Relaxed structures from a DFT study of interstitial O near the interface of orthorhombic Hf0.5Zr0.5O2(100) on amorphous SiO2

They can include metastable forms and reference structures, such as a clean host or a free molecule. Learned potentials proposed many of the starting structures, and made any amorphous part.

A periodic cell (Hf50O349Si74Zr50, charge -1, net moment 1 μB), relaxed in HSE06:
523
Lattice="11.3553 11.343 0 -11.2586 11.343 0 0 0 25.8547" pbc="T T T"
O -2.558 5.907 0.02
O 2.982 5.893 0.005
O 6.434 12.577 0.015
O -2.609 17.225 0.016
O -0.041 21.482 0.046
O -1.464 7.952 0.119
O 8.827 12.002 0.119
O 2.968 17.303 0.129
O -1.574 19.304 0.077
O -6.312 7.654 0.22
O 4.696 7.76 0.189
O -3.983 8.868 0.178
O 0.038 10.152 0.24
O -4.491 12.39 0.219
O 0.544 6.781 0.297
O 2.577 10.919 0.344
O -1.908 13.197 0.316
O 5.215 15.577 0.343
O 0.415 18.11 0.325
O 7.165 8.792 0.356
O -8.862 10.863 0.365
O -6.299 15.548 0.395
Hf 1.299 4.939 0.896
Zr -8.887 13.066 0.93
Zr 2.503 13.176 0.981
Zr -2.138 15.458 0.974
Hf 1.16 16.318 0.988
Hf -7.726 9.271 1.051
Zr 6.964 10.867 1.129
Zr -2.019 4.211 1.156
Zr 4.622 5.872 1.336
Zr -4.457 10.653 1.337
Hf -5.361 14.137 1.345
Zr 4.728 17.207 1.309
Zr 0.046 19.892 1.272
Hf -3.089 7.427 1.376
Hf 3.773 9.593 1.377
Hf 10.426 11.845 1.408
Hf 6.052 14.18 1.383
O -0.856 2.607 1.456
Zr 0.103 8.424 1.451
Hf -0.762 11.882 1.476
Hf -3.026 18.748 1.465
O 2.108 8.594 1.789
O -2.487 10.768 1.781
O -7.033 12.995 1.773
O 4.336 13.046 1.848
O -4.702 17.568 1.838
O -4.749 6.304 1.934
O 8.741 10.407 1.914
O -0.338 15.073 1.867
O 1.941 19.773 1.888
O 1.947 3.329 2.308
O -0.173 4.785 2.42
O -6.053 10.118 2.385
O 5.538 10.162 2.442
O -3.627 14.678 2.437
O 0.934 1.014 2.452
O 2.941 5.625 2.515
O 1.026 12.412 2.491
O 2.07 14.743 2.455
O 7.78 14.709 2.54
O -1.559 7.948 2.609
O -2.391 16.935 2.615
O 3.231 16.931 2.629
O -1.315 19.229 2.633
O -2.544 5.678 2.652
O -7.136 7.904 2.662
O 4.309 7.939 2.732
O 6.641 12.41 2.669
O -0.211 21.533 2.701
O -0.242 10.192 2.8
O -4.801 12.363 2.768
O -3.893 8.852 2.887
O -8.31 10.766 3.048
O 3.149 10.788 3.046
O 5.335 15.445 2.998
O -6.061 15.524 2.953
O 0.757 17.49 2.957
O 0.654 7.048 3.068
O -1.446 12.986 3.115
O 7.564 8.415 3.187
O 9.769 12.63 3.286
Zr 0.076 2.794 3.366
Zr -6.704 11.872 3.606
Zr 0.302 14.204 3.627
Zr 2.473 18.682 3.628
Zr -4.267 5.15 3.714
Zr 2.52 7.487 3.673
Zr 4.79 11.943 3.675
Zr -4.216 16.493 3.655
Zr -2.044 9.691 3.758
Zr 9.259 9.689 3.784
Hf -0.942 6.15 3.917
Hf 3.348 4.114 3.979
Hf -5.666 8.627 3.957
Hf -10.084 10.924 3.987
Hf 1.301 10.94 4.047
Hf -3.313 13.167 4.022
Hf 3.48 15.446 4.019
Hf -0.958 17.648 4.049
Hf 5.76 8.61 4.055
Hf 8.012 13.156 4.095
O -7.757 13.399 4.433
O 5.838 6.527 4.524
O -5.471 6.588 4.518
O 3.595 13.363 4.484
O -0.906 15.587 4.541
O 1.308 20.145 4.521
O -1.113 4.066 4.553
O 1.482 8.968 4.646
O 7.995 11.046 4.582
O -3.176 11.142 4.556
O 0.497 1.359 5.005
O -6.229 10.373 5.018
O -3.975 14.928 5.043
O 2.786 5.883 5.055
O -1.707 8.143 5.099
O 5.084 10.38 5.059
O 0.571 12.66 5.055
O 7.319 14.942 5.135
O 2.821 17.181 5.121
O -1.665 19.434 5.131
O 1.679 3.627 5.208
O -2.795 5.849 5.24
O 1.745 14.919 5.24
O -2.776 17.173 5.247
O -7.364 8.115 5.269
O 4.018 8.103 5.328
O -0.535 10.403 5.302
O 6.208 12.674 5.311
O -0.529 21.742 5.291
O -5.053 12.661 5.351
O -4.306 8.853 5.641
O 0.172 6.493 5.689
O -8.823 11.144 5.708
O -6.612 15.615 5.681
O 4.738 15.641 5.722
O 0.255 17.887 5.73
O 6.958 8.831 5.795
O 2.535 11.181 5.75
O -2.086 13.392 5.761
O 9.126 13.336 5.864
Zr -8.984 13.209 6.236
Zr -2.21 4.096 6.331
Zr 4.591 6.341 6.295
Zr 0.078 8.635 6.258
Zr -4.441 10.91 6.281
Zr 6.856 10.918 6.336
Zr 2.377 13.189 6.31
Zr -2.15 15.431 6.309
Zr 4.63 17.727 6.294
Zr 0.137 19.989 6.282
Hf 1.362 5.154 6.646
Hf -3.15 7.45 6.575
Hf -7.663 9.72 6.601
Hf 3.643 9.7 6.628
Hf -0.888 11.999 6.623
Hf 10.425 11.999 6.611
Hf -5.427 14.248 6.647
Hf -3.11 18.774 6.632
Hf 5.907 14.271 6.688
Hf 1.421 16.5 6.667
O -4.873 6.272 7.123
O -4.824 17.592 7.136
O -0.356 4.008 7.184
O 1.921 8.586 7.175
O 8.686 10.844 7.211
O -2.623 10.875 7.192
O -7.141 13.119 7.173
O 4.193 13.139 7.223
O -0.309 15.353 7.184
O 1.98 19.943 7.151
O 0.832 1.167 7.579
O -5.902 10.264 7.633
O 0.878 12.508 7.607
O 3.136 5.691 7.676
O -1.393 7.98 7.659
O 5.393 10.258 7.683
O -3.645 14.803 7.714
O 3.196 17.038 7.699
O -1.344 19.321 7.685
O -0.268 10.238 7.837
O 7.667 14.809 7.773
O -0.214 21.587 7.83
O 1.992 3.422 7.929
O -2.532 5.725 7.856
O -7.031 8.014 7.87
O 4.27 8.008 7.908
O -2.473 17.05 7.866
O -4.744 12.534 7.982
O 6.578 12.524 7.98
O 2.041 14.769 7.954
O 0.759 6.298 8.344
O -3.778 8.611 8.316
O 7.539 8.58 8.38
O -8.23 10.842 8.373
O 3.071 10.861 8.393
O -1.483 13.138 8.425
O -6.022 15.344 8.406
O 5.291 15.356 8.428
O 0.816 17.64 8.353
O -1.521 1.781 8.455
Zr 0.185 2.91 8.944
Zr -4.36 5.263 8.921
Zr 2.5 7.455 8.886
Zr -2.077 9.761 8.885
Zr 9.238 9.76 8.898
Zr -6.522 12.01 8.936
Zr -4.314 16.585 8.919
Zr 2.557 18.805 8.885
Zr 4.794 12.006 8.974
Zr 0.231 14.251 8.956
Hf -10.078 10.845 9.138
Hf -1.089 6.447 9.184
Hf 1.221 10.845 9.153
Hf -1.036 17.791 9.201
Hf 3.424 4.063 9.34
Hf -5.593 8.739 9.276
Hf 5.708 8.728 9.305
Hf -3.329 13.293 9.343
Hf 7.988 13.302 9.364
Hf 3.476 15.415 9.363
O 5.713 6.634 9.704
O -5.602 6.652 9.696
O 1.225 8.799 9.678
O 1.266 20.136 9.665
O -0.991 4.383 9.833
O -0.925 15.726 9.845
O -2.998 11.307 9.976
O 8.316 11.306 10.006
O -7.708 13.342 9.992
O 3.597 13.344 10.015
O 0.676 1.242 10.083
O 0.694 12.584 10.111
O -1.698 8.186 10.242
O -6.116 10.504 10.221
O 2.745 5.849 10.256
O 5.175 10.497 10.26
O 2.787 17.203 10.266
O -1.646 19.529 10.262
O -2.888 6.007 10.409
O -0.587 10.407 10.372
O -3.945 15.073 10.407
O 7.352 15.085 10.428
O -2.835 17.341 10.412
O -0.529 21.755 10.366
O 1.612 3.572 10.618
O -7.409 8.241 10.559
O 3.903 8.226 10.579
O -5.053 12.83 10.63
O 6.251 12.827 10.633
O 1.66 14.914 10.638
O -4.278 8.987 10.942
O 0.019 6.587 11.014
O 7.017 8.988 10.981
O -6.585 15.672 11.043
O 0.072 17.928 11.025
O -9.028 10.868 11.118
O 2.274 10.871 11.136
O -2.09 13.582 11.141
O 4.717 15.689 11.057
O -2.151 2.245 11.158
Zr -2.261 4.312 11.495
Zr 4.47 6.426 11.453
Zr 0.132 8.695 11.45
Zr -9.071 12.915 11.498
Zr 2.226 12.918 11.518
Zr -2.207 15.643 11.494
Zr 4.51 17.789 11.452
Zr 0.182 20.043 11.451
Zr -4.559 10.995 11.667
Zr 6.738 10.993 11.693
Hf -1.274 11.783 11.669
Hf 10.007 11.777 11.664
Hf 1.239 5.292 11.841
Hf -3.069 7.594 11.837
Hf -3.02 18.927 11.845
Hf 1.282 16.631 11.864
Hf -5.346 14.411 12.094
Hf 5.956 14.422 12.105
O -4.917 6.418 12.16
O 6.394 6.397 12.167
O 1.814 8.267 12.307
Hf -7.959 9.538 12.321
Hf 3.351 9.52 12.318
O 1.866 19.624 12.31
O -0.433 4.02 12.501
O -0.399 15.358 12.543
O 0.271 1.506 12.571
O -2.849 11.149 12.593
O 8.447 11.157 12.62
O 0.321 12.854 12.608
O 3.008 5.836 12.829
O 3.05 17.199 12.836
O -1.411 8.214 12.89
O -1.358 19.552 12.892
O -0.304 21.707 12.942
O -2.525 5.837 12.994
O -0.339 10.361 12.953
O -7.791 12.346 12.962
O 3.499 12.366 12.983
O -2.47 17.173 12.989
O -6.133 10.416 13.068
O 5.158 10.423 13.089
O -5.174 12.635 13.128
O 6.113 12.643 13.139
O -6.685 7.773 13.192
O 4.628 7.754 13.2
O -3.797 15.173 13.216
O 7.496 15.188 13.232
O 1.903 3.285 13.252
O 1.935 14.657 13.277
Si 0.289 2.888 13.379
Si 0.328 14.232 13.427
O -4.01 8.323 13.535
Si -5.193 7.278 13.573
Si 6.117 7.254 13.583
O 7.302 8.297 13.554
O -6.724 14.775 13.563
O 4.578 14.798 13.571
O 0.805 5.859 13.769
Si -6.464 11.868 13.767
Si 4.824 11.877 13.783
O 0.85 17.224 13.786
Si -0.963 9.307 14.025
Si -0.925 20.656 14.019
Si -3.497 5.188 14.141
Si -3.436 16.513 14.132
O -8.588 9.894 14.198
O 2.719 9.868 14.196
Si 2.278 6.131 14.318
Si 2.325 17.506 14.328
Si 3.168 3.515 14.37
Si 3.212 14.893 14.377
O -4.813 6.062 14.618
O -4.756 17.374 14.622
O -0.252 2.689 14.834
O 0.31 8.747 14.829
O 0.354 20.118 14.829
O -0.206 14.001 14.886
O -2.091 9.622 15.141
O 9.196 9.616 15.128
O 2.893 4.89 15.163
O 2.528 7.442 15.2
Si 1.882 8.933 15.189
O 2.95 16.27 15.174
O 2.57 18.82 15.211
Si 1.923 20.311 15.194
O -6.493 12.013 15.396
O 4.782 12.024 15.411
O -2.621 4.995 15.482
O -8.391 13.699 15.466
O 2.901 13.735 15.467
O -2.541 16.317 15.46
O -10.934 11.633 15.975
O 0.438 11.623 16.029
Si -0.249 1.779 16.16
Si -0.182 13.091 16.218
Si -7.152 13.169 16.351
Si 4.123 13.185 16.358
O -1.709 18.688 16.404
O -1.81 7.362 16.462
O 9.546 12.983 16.537
O -6.194 14.483 16.512
O 5.11 14.472 16.545
Si -2.09 8.955 16.63
O -1.733 12.884 16.622
Si -2.045 20.267 16.605
Si -1.913 5.774 16.723
O 1.799 9.527 16.716
Si -1.821 17.105 16.685
O 1.819 20.923 16.716
O -0.434 16.343 17.036
O -0.516 5.023 17.056
Si 0.57 10.468 17.182
Si 0.56 21.843 17.15
O 0.549 2.639 17.269
O 0.592 13.963 17.336
O -3.756 14.381 17.294
O 7.787 9.082 17.406
O -3.521 9.182 17.413
O -0.84 9.664 17.404
O 7.528 14.377 17.396
O -0.83 21.014 17.391
Si -5.209 14.91 17.716
Si 6.061 14.884 17.781
O -7.564 12.734 17.863
O 3.648 12.767 17.854
Si -2.557 13.492 17.865
Si 8.773 13.493 17.851
Si -0.21 3.806 18.092
O -2.708 5.552 18.094
Si -0.182 15.15 18.118
O -5.148 16.489 18.09
O 6.105 16.465 18.148
O -2.609 16.919 18.063
O -10.55 11.352 18.509
O 0.887 11.267 18.56
O 8.252 12.19 18.628
O -1.545 3.078 18.693
O -3.17 12.288 18.73
O -1.536 14.444 18.692
Si -4.272 8.921 18.856
Si 7.108 8.864 18.887
Si -4.009 5.809 18.972
O -5.684 14.099 19.026
Si -3.905 17.114 18.959
O -5.891 9.04 19.137
O 5.555 14.041 19.066
O -4.034 7.383 19.225
O 5.504 9.038 19.194
O 0.717 4.308 19.287
O 7.32 7.33 19.305
Si -6.976 13.182 19.325
Si 4.216 13.175 19.332
O 0.675 15.663 19.357
O 1.362 6.864 19.694
O 1.294 18.219 19.689
O 7.858 9.894 19.878
O -3.595 9.954 19.897
Si 0.315 10.873 20.021
O -1.255 11.082 20.049
Si -2.812 11.356 19.995
Si 8.507 11.363 19.983
O 0.584 20.684 20.012
Si 0.34 22.262 19.996
O 0.626 9.314 20.144
O 4.58 11.812 20.088
O -6.512 11.875 20.122
Si 1.193 5.392 20.349
O 10.065 11.236 20.276
O -3.762 16.289 20.33
O -3.882 5.101 20.404
O -8.251 8.695 20.406
O -7.916 13.996 20.375
O 3.301 14.002 20.399
Si 1.168 16.767 20.392
O 3.158 8.669 20.468
Si 1.626 8.173 20.612
Si -6.642 8.769 20.573
Si 4.762 8.785 20.635
Si 1.565 19.557 20.559
O 2.632 16.428 20.938
O 2.634 5.038 20.959
O -10.195 11.691 21.128
O 0.926 11.73 21.23
O 7.863 12.216 21.161
O 5.077 15.727 21.218
O -6.122 7.431 21.324
O -3.184 12.153 21.324
O -6.139 15.712 21.271
Si 3.611 3.868 21.443
O 5.308 7.458 21.382
Si 3.575 15.243 21.441
O 0.145 5.493 21.588
O -6.244 9.909 21.652
O 5.125 9.961 21.692
Si -6.539 11.48 21.697
Si 4.649 11.494 21.678
Si -4.592 15.902 21.655
Si 6.59 15.991 21.669
O 0.192 16.871 21.683
O 1.153 7.839 22.133
O 1.065 19.29 22.08
O -3.987 14.534 22.229
O 7.241 14.625 22.184
Si 7.167 13.035 22.329
O 3.233 11.634 22.382
O -7.953 11.735 22.371
O 5.646 12.512 22.429
O -5.46 12.341 22.532
Si -3.968 12.945 22.455
Si -9.533 11.903 22.567
Si 1.678 11.913 22.637
O -4.514 17.113 22.735
O -4.808 5.786 22.818
Si 0.49 6.508 22.806
Si 0.478 17.974 22.847
Si 5.634 6.938 22.877
Si -5.847 7.032 22.875
O 3.401 3.553 23.018
O 3.356 14.988 23.028
O 1.4 2.035 23.142
O 1.425 13.398 23.221
O 4.312 6.316 23.56
O 4.143 18.01 23.629
O 1.716 5.942 23.693
O -5.15 8.239 23.719
O -10.035 10.812 23.661
O 7.987 12.737 23.672
O -0.863 18.117 23.726
O -0.789 6.695 23.751
O 6.154 8.149 23.832
O 1.2 10.84 23.764
O -3.153 12.708 23.831
O 1.667 17.568 23.841
Si 2.527 2.734 24.112
Si 2.536 14.163 24.163
Si 2.985 6.615 24.422
O 2.81 8.263 24.582
Si 2.894 18.261 24.657
O -7.938 12.978 24.959
O 3.392 13.103 25.002
Si -5.397 8.694 25.234
Si 7.876 13.044 25.223
O 2.755 19.785 25.159
Si 5.814 8.683 25.309
Si -10.177 10.988 25.251
Si -3.293 13.209 25.337
Si -1.065 17.776 25.319
O 1.885 3.479 25.449
Si -0.982 6.432 25.363
Si 1.182 11.023 25.361
O 1.909 14.895 25.525
O -6.07 10.103 25.649
O -0.571 16.134 25.559
O 0.554 1.103 25.734
O -0.506 4.781 25.651
O 5.252 10.163 25.662
O -3.785 14.717 25.659
O 0.676 12.499 25.839
O 7.959 14.538 25.801
